Simulation summary

formula  symmetry  system  theory  remark  result  expt.
silver cadmium chloride (Ag₂CdCl₄)  #12  -  PBEsol  -  calculated minimum direct band gap 1.761 eV  -
VWFe₄ intermetallic  #216  -  WC  doubtful  DOS within ~0.2 eV of EF 1.508 states/eV per atom; spin polarisation of the electronic states near the Fermi level -8.63 %; largest on-site spin moment 1.407 Bohr magnetons  -
rubidium lithium molybdate (RbLiMoO₄)  #159  -  HSE06  -  calculated E_gap 6.2 eV  -
IrSn₂ intermetallic  #12  -  TM  doubtful: it includes the strain energy of another functional's geometry  E_f -0.3 eV atom⁻¹  -
tin tungsten sulfide (SnWS₄)  #160  -  HSE06  -  calculated E_gap 0.5 eV  -
HfTa2Mn3  I4/mmm  I4/mmm order with 56% unlike pairs  r2SCAN  doubtful: the cells may be in different spin or electronic states, so their differences needn't come from the stated change  DOS within ~0.4 eV of EF 0.593 states/eV per atom  -
B₃Al₅As₃Sb₅  #160  -  r2SCAN  -  ρ 4.527 g/cm^3; ⟨dNN⟩ 2.376 Å; lattice parameter a 3.997 Å; c 79.62 Å; average of the 4 shortest interatomic distances from the B site 2.357 Å  -
C₈H₈I₄  #14  +2% [010] uniaxial strain  rVV10  -  cell volume per atom 15 A^3/atom  -
ZnHg3S2Se2  Fmm2  -  PET-OMat-S (machine-learned potential)  -  K0 48 GPa  -
GeS2  P3121  -  r²SCAN-L  doubtful: it includes the strain energy of another functional's geometry  E_f -0.3 eV atom⁻¹  GeS2 (phase not stated): formation enthalpy = -125.4 kJ/mol (298 K)
ZrRuFeAl  F-43m  -  PBEsol  -  elastic stiffness constant C12 128.2 GPa; elastic stiffness constant C44 89.30 GPa; largest on-site spin moment 0.634 Bohr magnetons; Hill-averaged Poisson ratio 0.295; isotropic aggregate VP 6.164 km s⁻¹; polycrystalline transverse sound velocity 3.322 km s⁻¹  -
Mo₅W₄Al intermetallic  #123  -  rMS-RPBEl  -  DOS within ~0.2 eV of EF 0.682 states/eV per atom  -
CoGaAl intermetallic  #131  -  LAK  doubtful: it includes the strain energy of another functional's geometry  E_f -0.2 eV atom⁻¹  -
MgPd4Au4  I4/mmm  -  EAM (force field)  -  cell volume per atom 16 A^3/atom  -
Mn2Ru5RhGa4  Cm  +1% biaxial strain in the (010) plane  PBEsol+DMFT  not the ground state  maximum long-time d-shell magnetic moment in the paramagnetic phase 3.048 Bohr magnetons; instantaneous d-shell moment (maximum over sites) 3.334 Bohr magnetons  -
NbAlCo2  Amm2  -  PBEsol  -  E_f -0.3 eV atom⁻¹  -
SnFeLaSrO₆  #7  -  PBEsol  not the ground state  average electron effective mass 1.64 m_0  -
palladium monosilicide (PdSi)  #216  -  RPA@r²SCAN  -  relative energy vs. the Pnma polymorph 620.9 meV atom⁻¹  -
Ca₂Pt₂GaSn₃ intermetallic  #8  -  HISS+SOC  -  DOS within ~0.2 eV of EF 0.254 states/eV per atom  -
TaHfSeTe₃  #6  (001) in-plane biaxial strain of +1%  HISS  -  calculated E_gap 0.0 eV  -
C₂₂H₁₈B₂  #14  at 8 GPa  r²SCAN+D4  doubtful  hole effective mass mh* harmonically averaged over directions 2.003 m_0  -
Fe₃Co₄Ni₅ intermetallic  #25  -  PBEsol  -  E_f 0.0 eV atom⁻¹  -
ordered SbGaS₀.₅Se₂.₅  #164  +0.5% [112̄0] uniaxial strain  r²SCAN+D3(BJ)  -  DOS within ~0.2 eV of EF 0.137 states/eV per atom; E(ε) − E(0) 0.146 meV atom⁻¹; uniaxial stress σ (positive in tension) 0.408 GPa  -
CoW intermetallic  #221  -  PBEsol  not the ground state  DOS within ~0.2 eV of EF 1.826 states/eV per atom; average electron speed at the Fermi level 2.767 10⁵ m/s; spin polarisation of the electronic states near the Fermi level -39.57 %; largest on-site spin moment 1.270 Bohr magnetons  -